| Formula | Symmetry | System | Theory | Remark | ε(+4/+3) − Ev [eV] | Ec − ε(+4/+3) [eV] |
|---|---|---|---|---|---|---|
| ordered ZnSe0.25S0.75 | P-43m, no. 215 | C dopant on a Se site, chemically ordered alloy | DD-RSH-CAM | a charge may not be stable | 0.29 | 3.42 |